First-principles data

With r²SCAN+rVV10, we obtain for a top Hf atom (originally bonded to 6 F) carrying 3 H (the surface has 3 F fewer) on HfOF₂ in amorphous form (cell area 1.39 nm²) (remark: one site of one small amorphous model) a Bader charge of the Hf atom of 2.57 e, a total Bader charge of the ligands of -1.64 e, an outward displacement of the Hf atom of -0.20 Å, a length of the Hf atom's shortest bond to the surface of 2.12 Å and a number of the Hf atom's remaining bonds to the surface of 3.
Calculations on the added Hf atom (originally bonded to 6 F) carrying 1 OCH3 (the surface has 1 F fewer) on (100) HfF₄ with one additional HfF₄ unit (cell area 1.52 nm²) with r²SCAN+rVV10 yield a Bader charge of the Hf atom of 2.85 e, a total Bader charge of the ligands of -0.54 e, an outward displacement of the Hf atom of -0.38 Å, a length of the Hf atom's shortest bond to the surface of 2.00 Å and a number of the Hf atom's remaining bonds to the surface of 5.